DFT results

r2SCAN gives an In atom (bonded to 5 O and 1 H; to 6 O without the defect; 2.37 Å from the defect) at interstitial H (charge -1; as H on metal; nearest metals Zn at 1.8 Å, In at 2.0 Å, In at 2.4 Å, Ga at 2.7 Å and Ga at 2.7 Å) in amorphous InGaZnO4 (cooled at 3 K/ps) (remark: such values missed their lab check, which had only other elements; a learned potential made the glass; usually not the lowest form at this charge) a ¹¹⁵In nuclear quadrupole coupling constant (C_Q) of 242 MHz and an EFG asymmetry parameter η of 0.78.